Computed values

Q: What does r2SCAN give for Sb incorporated on the Ge sublattice (next to 2 Ge and 2 Sn) in Sn$_{3}$Ge$_{5}$ [No. 115] (1 of 20 replaced)?
A: The near-Fermi-level density of states (DOS, window half-width ≈ 0.4 eV) is 0.130 states/eV per atom.

Task: estimate the HISS result for a (110) film of Cs$_{2}$Ga$_{2}$As$_{2}$O (slab thickness of about 8 Å, indexed in the ordered cell, Cs atoms nearest the surface replaced with K).
Answer: theoretical band gap 2.13 eV

Task: estimate the EV93 result for CoPd$_{5}$As [No. 123].
Answer: near-Fermi-level density of states (DOS, window half-width ≈ 0.4 eV) 0.661 states/eV per atom and largest single-site spin moment (m$_{max}$) 2.272 μB

Task: estimate the LDA result for PtCuAl$_{6}$ [No. 47] (remark: doubtful).
Answer: near-Fermi-level density of states (DOS, window half-width ≈ 0.4 eV) 0.371 states/eV per atom